1. ZrMnZn2Cu2 (Imm2): HSEsol (remark: doubtful: it includes the strain energy of another functional's geometry) E_mix (ref. ZrMnZn4 and ZrMnCu4, both F-43m) -59.73 meV per atom